Simulation summary

Within r2SCAN + harmonic transition-state theory, normal O site near the interface of an amorphous HfO₂ film on amorphous In₂O₃ (6.5 Å into the amorphous In2O3 from interface 1, total charge +1, reaction: O-H → H on another O, sought towards the channel's middle) (remark: one path at one site in one model; may include a change elsewhere in the stack; the products have a lower arrangement; only H's modes are counted; no tunnelling; not checked against measurements) is found to have a reverse H/D kinetic isotope effect at 125 °C of 3.8 and a reverse H/D kinetic isotope effect at 400 °C of 2.4.